Calculated properties

DFT (r2SCAN) run on In7AlP8 in Fmm2, orthorhombic, point defect P_In^× (site 1 of 3), 32-atom host supercell finished: net μ_spin per cell = 0.000 μB, largest on-site spin moment = 0.000 μB
DFT (PBEsol) run on Sc2RuNi in P4/mmm, tetragonal finished: elastic stiffness constant C33 = 229.7 GPa, elastic stiffness constant C44 = 53.97 GPa, Poisson's ratio (Hill) = 0.297, polycrystalline longitudinal sound velocity = 5.757 km s⁻¹, polycrystalline shear wave velocity = 3.091 km s⁻¹, θD from the mean sound velocity = 411.6 K
PET-OMat-S (machine-learned potential) run on Rb2Cu2HfTe4 in C222, orthorhombic, point defect Sb_Te, 1-in-16 replacement finished: substitution energy E_sub = 1.52 eV
hybrid DFT (HSE06) run on Ca4Ir in I41/amd, (001) surface, 4.0 Å film finished: calculated bandgap energy = 0.00 eV